{"formula": "Al1 Mg1 Pt2", "sg": "No. 4", "xc": "PET-OMat-S (machine-learned potential)", "Voigt–Reuss–Hill shear modulus [GPa]": 47.18, "polycrystalline Young's modulus (Hill) [GPa]": 127.6, "VRH Poisson's ratio": 0.353, "vL (polycrystal) [km/s]": 4.192, "speed of sound (shear waves, polycrystal) [km/s]": 2.000, "elastic-constant Debye temperature TD [K]": 268.4}
{"formula": "Cs2TiCl3Br3", "sg": "R3m", "xc": "PET-OMat-S (machine-learned potential)", "Voigt–Reuss–Hill shear modulus [GPa]": 4.21, "polycrystalline Young's modulus (Hill) [GPa]": 10.80, "elastic constant C11 [GPa]": 14.50, "elastic constant C12 [GPa]": 5.66, "elastic constant C13 [GPa]": 4.90, "elastic constant C33 [GPa]": 14.89}
{"formula": "Sc2GaN3", "sg": "Immm", "xc": "PBEsol", "Voigt–Reuss–Hill shear modulus [GPa]": 128.4, "polycrystalline Young's modulus (Hill) [GPa]": 320.7, "VRH Poisson's ratio": 0.249, "vL (polycrystal) [km/s]": 8.554, "speed of sound (shear waves, polycrystal) [km/s]": 4.946, "elastic-constant Debye temperature TD [K]": 743.3}
{"formula": "ordered Sn₀.₂₅Si₀.₇₅O₂", "sg": "No. 5", "xc": "PBEsol", "Voigt–Reuss–Hill shear modulus [GPa]": 23.11, "polycrystalline Young's modulus (Hill) [GPa]": 41.34}
{"formula": "As1 B6 P5", "sg": "No. 8", "xc": "PBEsol", "Voigt–Reuss–Hill shear modulus [GPa]": 156.7, "polycrystalline Young's modulus (Hill) [GPa]": 356.7, "VRH Poisson's ratio": 0.138, "theoretical Vickers hardness (Hv, empirical model) [GPa]": 23.66}
{"formula": "Sn2HfGe3Si2O16", "sg": "Pmm2", "xc": "MACE-MPA-0 (machine-learned potential)", "Voigt–Reuss–Hill shear modulus [GPa]": 117.3, "polycrystalline Young's modulus (Hill) [GPa]": 296.7, "frequency of the highest optical mode at Γ in the computed cell [1/cm]": 827.5, "alloy formation enthalpy from the Imm2 parent compounds SnGe₂SiO₈ and SnHf₂SiO₈ [meV/atom]": 12.68}
{"formula": "Al2InGa9N12", "sg": "Cm", "xc": "GFN1-xTB (tight binding)", "Voigt–Reuss–Hill shear modulus [GPa]": 48.50, "polycrystalline Young's modulus (Hill) [GPa]": 123.9, "frequency of the highest optical mode at Γ in the computed cell [1/cm]": 528.7, "alloy formation enthalpy from the Cm parent compounds InGa₃N₄ and AlGa₃N₄ [meV/atom]": -12.32, "VRH Poisson's ratio": 0.277, "theoretical Vickers hardness (Hv, empirical model) [GPa]": 7.323}
{"formula": "Ta4V", "sg": "Fmmm", "xc": "MACE-MPA-0 (machine-learned potential)", "Voigt–Reuss–Hill shear modulus [GPa]": 45.00, "polycrystalline Young's modulus (Hill) [GPa]": 125.3}
{"formula": "Co1 Fe1 Ni9 Pt1", "sg": "No. 156", "xc": "PET-OMat-S (machine-learned potential)", "Voigt–Reuss–Hill shear modulus [GPa]": 90.66, "polycrystalline Young's modulus (Hill) [GPa]": 234.4, "frequency of the highest optical mode at Γ in the computed cell [1/cm]": 285.5, "alloy formation enthalpy from the P3̄m1 parent compounds Fe₂PtNi₉ and Co₂PtNi₉ [meV/atom]": 0.788, "VRH Poisson's ratio": 0.293, "vL (polycrystal) [km/s]": 5.502}
{"formula": "ilmenite-type magnesium metastannate", "sg": "No. 148", "xc": "MACE-MPA-0 (machine-learned potential)", "Voigt–Reuss–Hill shear modulus [GPa]": 74.70, "polycrystalline Young's modulus (Hill) [GPa]": 191.7, "elastic constant C11 [GPa]": 279.4, "elastic constant C12 [GPa]": 116.6, "elastic constant C13 [GPa]": 83.02, "elastic constant C33 [GPa]": 219.7}
{"formula": "AlIn5WO12", "sg": "P1", "xc": "MACE-MPA-0+D3(BJ) (machine-learned potential)", "Voigt–Reuss–Hill shear modulus [GPa]": 61.11, "polycrystalline Young's modulus (Hill) [GPa]": 163.2, "frequency of the highest optical mode at Γ in the computed cell [1/cm]": 824.6, "alloy formation enthalpy from the R3̄ parent compounds Al₆WO₁₂ and In₆WO₁₂ [meV/atom]": 22.32, "VRH Poisson's ratio": 0.335, "vL (polycrystal) [km/s]": 5.908}
{"formula": "Cd1 Hg2 Se6 Zn3", "sg": "No. 8", "xc": "MACE-MPA-0 (machine-learned potential)", "Voigt–Reuss–Hill shear modulus [GPa]": 16.74, "polycrystalline Young's modulus (Hill) [GPa]": 44.79, "VRH Poisson's ratio": 0.338, "vL (polycrystal) [km/s]": 3.362, "speed of sound (shear waves, polycrystal) [km/s]": 1.663, "elastic-constant Debye temperature TD [K]": 185.1}